Computed values

Within mBEEF, MnO6Pd3 (space group #65) is found to have a density of states within about 0.4 eV of the Fermi level of 0.331 states/eV per atom, a spin polarisation near the Fermi level of -3.59 % and a largest spin moment on one atom of 4.292 μB.